When a (010)-oriented surface of PtNiGeSi [Pmc2_1] (18.0-Å-thick slab) is calculated with PBE, the computed band gap is 0.00 eV. We ran LDA on C11b tungsten silicide and found that its density of states within about 0.4 eV of the Fermi level is 0.131 states/eV per atom. We ran PBE on a free-standing 2D crystal of ordered MoSe0.5S1.5 [Cm] (thickness 1 layer) (remark: doubtful) and found that its electron affinity is 3.84 eV. We ran PBE on the (010) surface of SnGeO4 [Cmmm] (13.1 Å film) (remark: doubtful: it includes the strain energy of another functional's geometry) and found that its surface energy is 0.90 J/m2. We ran PBEsol on the (010) surface of NiCu5 [C2/m] (7.2 Å film) and found that its density of states within about 0.2 eV of the Fermi level is 0.434 states/eV per atom. We ran PBE on Re2N [P6_3/mmc] and found that its energy of formation is 0.03 eV/atom. In the lab, Re2N (phase not stated) shows a formation enthalpy of 4.1 kJ/mol (298 K). When a (010)-oriented surface of Al6P2As3Sb [Cm] (12.1-Å-thick slab) is calculated with PBE, the surface energy is 0.64 J/m2. We ran LDA on the (11-20) surface of SnGeSSe [R3m] (4.0 Å film) (remark: doubtful: it includes the strain energy of another functional's geometry) and found that its surface energy is 0.32 J/m2. When a (010)-oriented surface of InGa2N3 [Imm2] (20.0-Å-thick slab) is calculated with PBEsol, the electron affinity is 5.16 eV. We ran LDA on a free-standing 2D crystal of Bi2InSbS2Te4 [Pm] (3 ML) (remark: doubtful: the gap is so narrow that the bands may be inverted) and found that its hole mass (harmonic mean over directions) is 0.323 m_e. When a (11-20)-oriented surface of GaAl2As3 [P3m1] (8.0-Å-thick slab) is calculated with PBE0@PBE, the ionization energy is 6.01 eV. We ran PBE on Sn3Si2GeO12 [P2] and found that its hole mass (harmonic mean over directions) is 2.997 m_e. We ran WC on the S_{N} defect (next to 3 Ge) in ordered Ge1.5Si1.5N4 [P-6] (1/16 substitution) (remark: doubtful: it includes the strain energy of another functional's geometry) and found that its substitution energy is 3.39 eV. When the (010) surface of Na3In2CoO6 [C2/m] (14.1 Å film) is calculated with HSE06, the computed smallest direct gap is 2.957 eV. We ran PBEsol on the Sb_{Si} defect (site 1 of 2) in GeSi2N4 [P2_1/m] (25% Sb doping) (remark: doubtful: the moment doesn't fit the electron count, so bands are partly filled on this k-mesh) and found that its computed widest gap near the Fermi level is 0.728 eV and its computed gap between filled and empty levels is 0.000 eV. When Sb substituting for S (site 2 of 4) in W3MoS8 [P-6m2] (1 in 24) is calculated with r2SCAN+D3(BJ) (remark: doubtful: the moment doesn't fit the electron count, so bands are partly filled on this k-mesh), the net spin moment of the cell is 0.875 μB and the largest spin moment on one atom is 0.131 μB. When Al3BAs4 [R3m] is calculated with HSE06, the computed band gap is 1.15 eV. We ran MACE-MPA-0 (machine-learned potential) on a (10-10)-oriented surface of Ru (ruthenium metal) (11.8-Å-thick slab) and found that its surface energy is 2.87 J/m2. We ran PBE on a free-standing 2D crystal of Bi2Sb2SeTe2S3 and found that its ionization energy is 5.36 eV. When HfTa3C4 [R-3m] (with +3% equibiaxial strain applied parallel to (111)) is calculated with r2SCAN, the density of states within about 0.4 eV of the Fermi level is 0.316 states/eV per atom. We ran LDA on AgInSe2 (silver indium diselenide) [P3m1] and found that its lowest optical phonon at the zone centre (negative if imaginary) is 26.51 cm⁻¹. We ran PBEsol on Mn3NiF8 [P2/m] and found that its lattice constant a is 4.811 Å, its lattice constant b is 3.222 Å and its lattice constant c is 9.644 Å. When the S_{Se} defect in B1 yttrium monoselenide (1/16 substitution) is calculated with SevenNet-l3i5 (machine-learned potential), the substitution energy is -0.46 eV. We ran PW91 on Sr2CrO4Cl [Pbcm] and found that its largest spin moment on one atom is 0.882 μB.